* a shorted capacitor of polar (Pca21) Hf0.5Zr0.5O2 (001) between Si-ended CoSi2(001) electrodes, 8 cation planes thick, ordered alloy, fluorite-type CoSi2 strained to fit the film, abrupt single-domain model, polarization counted from cubic fluorite, with 1/2 O removed and 1/2 N added for each outermost cation at its top interface, at the top electrode: TASK on r2SCAN+rVV10 geometries (remark: the same calculation in r2SCAN+rVV10 missed its lab check; the electrode is strained by up to 5.1%; includes any change in the interface's bonding) Δφ$_{Bn}$ on switching P from pointing toward the electrode to pointing away from it -0.54 eV
* 4H-SiC, B$_{\mathrm{C}}$–F$_{\mathrm{i}}$ center, polytype: 4H, site: C (k), charge: -1, electron spin: 1/2, symmetry: ~Cs: r2SCAN on HSE06 geometries (remark: this charge is never the stable one) integrated spin density summed over all B sites 0.41 electrons, integrated spin density summed over all C sites 0.24 electrons, integrated spin density summed over all F sites 0.10 electrons, integrated spin density summed over all Si sites 0.25 electrons